[DFT (r2SCAN)] monoclinic Si8C5Ge3 [Pm], at 10 gigapascals: average DOS within approximately ±0.4 eV of the Fermi level = 0.163 states/eV per atom
[DFT (PBEsol)] MnPt3 [P4/mmm] (remark: not the ground state): average DOS within approximately ±0.4 eV of the Fermi level = 0.896 states/eV per atom, highest spin moment of any atom = 3.561 μB [experimental value: MnPt3 (phase not stated): ordered moment = 3.6 μB (for Mn, 77 K, atomically ordered)]